First-principles data

At the AM05 level, the point defect Mg_Si (site 4 of 5) in 15R-silicon carbide (1 in 35) (remark: doubtful: it includes the strain energy of another functional's geometry) shows a substitutional energy of 4.75 eV.